Formula & Symmetry & System & Functional & Remark & Result \\
\hline
β-SiC & - & substitutional Re impurity at the Si site (Re_Si), substitution level 1/27 & GGA-PBEsol & doubtful: the moment doesn't fit the electron count, so bands are partly filled on this k-mesh & total spin magnetic moment of the cell 1.729 μB; maximum site-projected spin moment 0.739 μB \\
Mg2Y3In(10-10) & P-3m1 & t_film = 9.1 Å & HSE & doubtful: it includes the strain energy of another functional's geometry & E_surf 1.19 J/m2 \\